When Y2SbO2 (space group I4/mmm, tetragonal) is calculated with hybrid DFT (HSE06) (remark: without LO-TO splitting), the highest optical phonon frequency at Γ is 550 cm^-1.